[HSE06-D3(BJ)//r2SCAN+rVV10] methylated a-SiO2 (SiOCH model) with 2.8 Si-CH3 and 1.4 OH per nm², reaction O-H* + SiH2(NEt2)2 → O-SiH2(NEt2)* + HNEt2 (SiH2(NEt2)2 = bis(diethylamino)silane) at a full inhibitor layer of (dimethylamino)trimethylsilane (bound by SiMe3(NMe2) + H* → SiC3H9* + C2H7N; 0.7 per nm²), lateral cell area: 1.45 nm² (remark: not checked against measurements; a higher saddle may lie on the way; an unconfirmed saddle; one patch of a glass that a learned potential made; the slab may have a lower form): ETS relative to the separated reactants = 0.22 eV, surface reaction barrier starting from the adsorbed state = 1.09 eV, TS energy on the inhibited surface relative to that on the uninhibited surface, each at its best site = 0.85 eV